Simulation summary

PW91 predicts that hexagonal zirconium iron silicide (ZrFe6Si6) (P6/mmm) (remark: not the ground state) has a density of states within about 0.4 eV of the Fermi level of 0.821 states/eV per atom, a spin polarisation near the Fermi level of -36.03 % and a largest spin moment on one atom of 1.345 μB.
DFT-PBE predicts that Ti4GeSi7 (C2) (+1.2% uniaxial strain along [001]) has a volume of 14.5 Å³ per atom.
DFT-PBEsol predicts that cubic TiBi intermetallic (Fm-3m) (in the ScBi lattice) has a density of states within about 0.2 eV of the Fermi level of 1.610 states/eV per atom, a mean Fermi velocity of 1.999 10⁵ m/s, a spin polarisation near the Fermi level of 64.12 % and a largest spin moment on one atom of 0.639 μB.
revPBE predicts that trigonal niobium tin telluride (NbSnTe4) (P3m1) (biaxially strained by +0.75% in the (0001) plane) has a density of states within about 0.2 eV of the Fermi level of 0.815 states/eV per atom.
PET-OMAD-S (machine-learned potential) predicts that trigonal Mo2W2Se7Te (P3m1) (remark: doubtful: it includes the strain energy of another functional's geometry) has a formation energy of -0.57 eV per atom.
DFT-PBE gives orthorhombic barium strontium titanium oxide (BaSrTi2O6) (Amm2) (ε_[001] = +0.75%, uniaxial) (remark: doubtful) a hole mass (harmonic mean over directions) of 1.259 m_e.
DFT-PBE predicts that rocksalt VN (Fm-3m) (remark: without LO-TO splitting) has a highest zone-center phonon frequency of 362 cm⁻¹.
HSEsol predicts that hexagonal sodium lithium selenide (NaLiSe2) (P63/mmc) has a calculated smallest direct gap of 1.374 eV.
DFT-HSE06 predicts that cubic SiO2 (Fd-3m) (at 1.5 gigapascals) has a calculated band gap of 7.08 eV. Experimentally, SiO2 (phase not stated) at ambient pressure has a band gap of 9.0 eV (indirect).
PW91 predicts that orthorhombic Cs2TeSe2 (Cmc21) (ε_[010] = +1.6%, uniaxial) has a hole mass (harmonic mean over directions) of 1.537 m_e.
PET-OMat-S (machine-learned potential) predicts that hexagonal NbWCo4 intermetallic (P-6m2) (remark: without LO-TO splitting) has a highest zone-center phonon frequency of 375 cm⁻¹.
DFT-PBEsol predicts that trigonal platinum cobalt silicide (PtCo2Si6) (P-3m1) has a density of states within about 0.2 eV of the Fermi level of 0.256 states/eV per atom.